Calculated properties

the gas-phase ion-pair formation e⁻ + c-C4H2F4 → C4HF4⁺ (SMILES FC1(F)[C]=CC1(F)F) (rearranged) + H⁻ + e⁻ (parent molecule: 3,3,4,4-tetrafluorocyclobutene) was studied in B2GP-PLYP-D3(BJ)//ωB97X-D3(BJ) (remark: not checked against measurements), where its thermochemical threshold energy at 0 K equals 11.99 eV.
The etch step HF(g) → F (on 3 Rh) + H (on 3 Rh) (HF breaking its H-F bond) on bare rhodium (111) facet (in-plane supercell area: 0.99 nm2) was studied in transition-state theory on RPBE//r2SCAN+rVV10 (remark: not checked against measurements; its electronic state is in doubt; r2SCAN+rVV10's magnetism here may be an artefact), where its log10 of the rate of crossing the barrier in s⁻¹ (from the gas at 1 Torr, per free site, 25 °C) equals -7.7, its log10 of the rate of crossing the barrier in s⁻¹ (from the gas at 1 Torr, per free site, 250 °C) equals -2.9 and its log10 of the rate of crossing the barrier in s⁻¹ (from the gas at 1 Torr, per free site, 600 °C) equals -0.2.
ZrCuSiP (P4/nmm) (r2SCAN structure) was studied in HSE06 + Boltzmann transport with a constant mean free path (remark: the same calculation in r2SCAN missed its lab check; a component's sign depends on the scattering that is assumed; so anisotropic that a polycrystal's value can lie far from the mean), where its ordinary weak-field Hall coefficient at 295 K (negative if electron-like) (field along a) equals -13.6 ×10⁻¹⁰ m³/C, its ordinary weak-field Hall coefficient at 295 K (negative if electron-like) (field along c) equals -0.687 ×10⁻¹⁰ m³/C and its ordinary weak-field Hall coefficient at 295 K (negative if electron-like) (averaged over directions) equals -9.27 ×10⁻¹⁰ m³/C.
A Ga atom (neighbours O at 1.82, 1.85 and 1.87 Å; nearest metal Zn at 2.88 Å; 1.65 Å from the defect) with the most spin in its sphere at an O vacancy (charge +1; the missing O was bonded to 1 In and 2 Ga; nearest metals Ga at 1.7 Å, In at 2.2 Å, Ga at 2.5 Å, Zn at 3.0 Å and Ga at 3.5 Å) in InGaZnO₄ in a low-density amorphous state at 5.53 g/cm³ was studied in HSE06 on r2SCAN geometries (remark: not checked against measurements; a learned potential made the glass; it may ionize in a larger cell; this method's Ga and In couplings were 30 to 70% too small in two measured radicals; the isotropic part lacks core polarization; this form is never the stable one in HSE06), where its isotropic ⁶⁹Ga hyperfine coupling equals 1849 MHz, its principal ⁶⁹Ga hyperfine value (smallest in size) equals 1782 MHz, its principal ⁶⁹Ga hyperfine value (middle in size) equals 1784 MHz and its principal ⁶⁹Ga hyperfine value (largest in size) equals 1982 MHz.
an isolated Si⁰–Sr⁰ atom pair (lowest state found, head-on (180° c.m. scattering), c.m. energies) was studied in scalar-relativistic ωB97M-V (remark: not checked against measurements), where its distance of closest approach (at 1000 eV) equals 0.515 Å and its distance of closest approach (at 3000 eV) equals 0.3378 Å.
Within LAK on r2SCAN geometries, a Ga atom (bonded to 4 O; 3.98 Å from the defect) at an O vacancy holding two H (charge +2; as one H on metal and a hydroxyl; the missing O was bonded to 2 Ga and 1 Zn; nearest metals Ga at 1.7 Å, Zn at 1.9 Å, Ga at 2.5 Å, Ga at 3.1 Å and In at 3.5 Å) in In-Ga-Zn oxide (amorphous, 1:3:2 metal atomic ratio) (remark: such values missed their lab check; a learned potential made the glass) is found to have a quadrupole coupling C_Q of ⁷¹Ga of 9.4 MHz.
ZnEt2 adsorbed on bare monoclinic ZrO2(-111) (non-dissociative adsorption, θ = 0.75 nm⁻²) was studied in r2SCAN+rVV10, where its shortest bond from adsorbate C to surface Zr equals 2.82 Å, its shortest bond from adsorbate Zn to surface O equals 2.09 Å, its largest change in Zn-C bond length on adsorption equals 0.098 Å and its largest change in C-H bond length on adsorption equals 0.011 Å.
An O atom (bonded to 2 In and 2 Ga; 3.58 Å from the defect) at an O vacancy holding two H (charge +2; as one H on metal and a hydroxyl; the missing O was bonded to 1 In and 2 Ga; nearest metals In at 2.0 Å, Ga at 2.2 Å, Ga at 2.2 Å, Ga at 3.2 Å and In at 3.3 Å) in amorphous In-Ga oxide (In:Ga = 1:1) was studied in r2SCAN meta-GGA (remark: not checked against measurements; a learned potential made the glass; the structure isn't a minimum in HSE06; without the cell's charged background, about 0.2 eV higher per unit of positive charge; with the core hole its sign may differ), where its initial-state O 1s binding-energy shift (relative to its element's mean in the defect-free film) equals 0.25 eV and its initial-state O 1s binding-energy shift (relative to the same atom without the defect) equals 0.14 eV.
The reaction O-H* + MoO2Cl2 → O-MoO2Cl* + HCl at a full inhibitor layer of butyl(dimethylamino)dimethylsilane (bound by SiMe2(nBu)(NMe2) + H* → SiC6H15* + C2H7N; 2.1 per nm²), less one molecule per cell, on amorphous SiO₂ film surface with an areal OH density of 4.1/nm² (10 Pa gas pressure, 1.45 nm² cell) was studied in transition-state theory on r2SCAN+rVV10 (remark: not checked against measurements; one patch of a glass that a learned potential made; the slab has a lower form; with estimated vibrations), where its Arrhenius activation energy of the reaction from the adsorbed state (400 °C) equals 0.60 eV, its log10 of the prefactor of the reaction from the adsorbed state in s⁻¹ (400 °C) equals 11.8, its log10 of the rate constant of the reaction from the adsorbed state in s⁻¹ (400 °C) equals 7.3, its log10 of the reverse rate constant in s⁻¹ (400 °C) equals 9.4, its Arrhenius activation energy of desorption of the gaseous product (400 °C) equals 0.41 eV and its log10 of the prefactor of desorption of the gaseous product in s⁻¹ (400 °C) equals 15.6.
a CuInP2S6-type monolayer of CuInP2Se6 (relaxed from a polar start, dipole pointing up) was studied in HSE06 on r2SCAN+rVV10 geometries (remark: not checked against measurements; another form is lower than the polar one), where its theoretical band gap equals 2.05 eV.
Within PBEsol (partly with r2SCAN force constants) + T-matrix and Boltzmann transport, the fluorine interstitial (Fᵢ) in 3C-SiC (charge state -1, free-carrier scattering neglected, defect concentration 1 × 10²⁰ cm⁻³) (remark: the same calculation in r2SCAN missed its lab check on dopants that give free carriers; the defect's scattering is probably a little low) is found to have a mean phonon-defect scattering rate from the force-constant change alone (2 THz) of 0.13 ns⁻¹, a mean phonon-defect scattering rate from the force-constant change alone (3 THz) of 0.68 ns⁻¹, a mean phonon-defect scattering rate from the force-constant change alone (4 THz) of 2.3 ns⁻¹, a mean phonon-defect scattering rate from the force-constant change alone (6 THz) of 11 ns⁻¹, a mean phonon-defect scattering rate from the force-constant change alone (8 THz) of 40 ns⁻¹ and a mean phonon-defect scattering rate from the force-constant change alone (12 THz) of 26 ns⁻¹.
Within r2SCAN+rVV10, a free-standing (010) slab of monoclinic (P21/c) Hf₀.₅Zr₀.₅O₂ with 6 cation layers (alternating Hf/Zr layers, coverage of 1 NH₃ per 27 Å² surface cell on each side) (remark: not checked against measurements) is found to have a surface energy (mean of both faces, relative to the crystal and free NH3 at 0 K) of 1.16 J/m2, an energy relative to the bulk monoclinic (P21/c) phase and free NH3 at 0 K of 319.3 meV per cation and an energy change from the bare film (per NH3 taken up, negative if favorable) of -0.882 eV.
H interstitial near the interfaces of HfO₂ on SiO₂ on Si(110) (0.1 Å into the amorphous SiO2 from interface 3, the second interface of SiO2 with HfO2, bonded to 1 O at charge +1, bonded to 2 Hf at charge -1) was studied in HSE06 hybrid DFT (remark: one site in one model; this method missed its lab check), where its transition level above valence band of Si (+1/-1) equals 1.10 eV, its transition level below conduction band of Si (+1/-1) equals 0.02 eV, its transition level above valence band of amorphous HfO2 (+1/-1) equals 3.69 eV, its transition level below conduction band of amorphous HfO2 (+1/-1) equals 1.86 eV, its transition level above valence band of amorphous SiO2 (+1/-1) equals 4.35 eV and its transition level below conduction band of amorphous SiO2 (+1/-1) equals 3.12 eV.
The nitrogen interstitial (Nᵢ) in baddeleyite-type HfO₂ (charge +2, spin 1/2, about C1 symmetry, nucleus: Hf with 7 O at 2.06 to 2.27 Å and 1 N at 2.40 Å, 2.4 Å from the atom with the most spin) was studied in HSE06 hybrid DFT (remark: the isotropic part lacks core polarization), where its principal ¹⁷⁷Hf hyperfine value (smallest in size) equals -7.38 MHz, its principal ¹⁷⁷Hf hyperfine value (middle in size) equals -7.63 MHz and its principal ¹⁷⁷Hf hyperfine value (largest in size) equals -9.52 MHz.
the aqueous equilibrium [NbO(O2)(OH)2(H2O)2]⁻ + H2O2 ⇌ [NbO(O2)2(H2O)2]⁻ + 2 H2O (ligand, in any protonation state: peroxide) was studied in ωB97M-V/SMD//B3LYP-D4 with 12 explicit outer waters plus a DLPNO-CCSD(T) correction found without them (remark: not checked against measurements, and ωB97M-V/SMD's mean absolute error on binding constants is 1.8 log units), where its log10 of the equilibrium constant at 25 °C equals 7.0.
An O atom (bonded to 3 In and 1 Ga at 1.86 to 2.55 Å) in amorphous In-Ga oxide (In:Ga = 3:1) (defect-free, quenched sample 1) was studied in LAK on r2SCAN geometries (remark: such values missed their lab check; a learned potential made the glass), where its quadrupole coupling C_Q of ¹⁷O equals 3.24 MHz.